First-principles data

At the DFT-PBEsol level, the (100) surface of Nb2Cu intermetallic [I4/mcm] (12.5-Å-thick slab) shows a density of states within about 0.2 eV of the Fermi level of 1.051 states/eV per atom.

According to DFT-HSE06, a (0001)-oriented film of gold antimonide (Au3Sb2) (approx. thickness 8 Å, Pt instead of the outermost Au) has a density of states within about 0.2 eV of the Fermi level of 0.499 states/eV per atom.

According to DFT-HSE06, a (110) film of OsAl (about 11 Å thick, with Fe for the outermost Os) (remark: doubtful: the cells may be in different spin or electronic states, so their differences needn't come from the stated change) has a density of states within about 0.2 eV of the Fermi level of 0.395 states/eV per atom and a spin polarisation near the Fermi level of -15.88 %.

According to DFT-PBEsol, barium gallium silicide (Ba3Ga4Si2) [C2/m] has a density of states within about 0.2 eV of the Fermi level of 0.509 states/eV per atom, a shear modulus (Hill average) of 38.53 GPa, a Young's modulus (Hill average) of 91.89 GPa, a Poisson's ratio (Hill average) of 0.192, a longitudinal speed of sound in a polycrystal of 4.410 km/s and a transverse speed of sound in a polycrystal of 2.722 km/s.

According to BEEF-vdW, the (100) surface of Ni3Cu2Ga intermetallic [Cmmm] (11.0-Å-thick slab) has a density of states within about 0.2 eV of the Fermi level of 0.582 states/eV per atom.

At the WC level, a (311)-oriented L12-ordered Au3Cu surface (4.8-Å-thick slab) shows a density of states within about 0.2 eV of the Fermi level of 0.271 states/eV per atom.

At the DFT (LDA) level, the (010) surface of RuCo4Ni intermetallic [Amm2] (7.5-Å-thick slab) shows a density of states within about 0.2 eV of the Fermi level of 1.561 states/eV per atom, a spin polarisation near the Fermi level of -33.89 % and a largest spin moment on one atom of 1.884 μB.

According to r2SCAN+rVV10, AsMnS4 [C2/m] has a density of states within about 0.2 eV of the Fermi level of 0.162 states/eV per atom, a spin polarisation near the Fermi level of -10.21 % and a largest spin moment on one atom of 2.796 μB.

At the DFT-r2SCAN level, the (110) surface of Ir8Cu intermetallic [I4/mmm] (5.7-Å-thick slab) shows a density of states within about 0.2 eV of the Fermi level of 1.064 states/eV per atom.

According to DFT (LDA), Hf2RuRh intermetallic [P4/mmm] has a density of states within about 0.2 eV of the Fermi level of 0.708 states/eV per atom and a mean Fermi velocity of 4.083 10⁵ m/s.

At the DFT-r2SCAN level, Ni4Cu3 [I4/mmm] shows a density of states within about 0.2 eV of the Fermi level of 0.920 states/eV per atom, a spin polarisation near the Fermi level of -62.81 % and a largest spin moment on one atom of 0.647 μB.

At the HLE17 level, the (101) surface of ScV2Ga4 [I4/mmm] (12.0 Å film) shows a density of states within about 0.2 eV of the Fermi level of 0.844 states/eV per atom.

According to SG4, the (001) surface of ZrRh8Sb2 [Immm] (12.1 Å film) has a density of states within about 0.2 eV of the Fermi level of 1.082 states/eV per atom.

According to DFT-HSE06, TaReSi [P-62m] has a density of states within about 0.2 eV of the Fermi level of 0.521 states/eV per atom.

At the DFT-r2SCAN level, a (100)-oriented Bi4SbY5 surface [Immm] (6.6-Å-thick slab) shows a density of states within about 0.2 eV of the Fermi level of 0.392 states/eV per atom.

According to DFT-PBEsol, V2WFe intermetallic [Fm-3m] has a density of states within about 0.2 eV of the Fermi level of 0.610 states/eV per atom, a mean Fermi velocity of 2.534 10⁵ m/s, a shear modulus (Hill average) of 120.1 GPa, a Young's modulus (Hill average) of 311.6 GPa, an elastic constant C11 of 470.7 GPa and an elastic constant C12 of 149.1 GPa.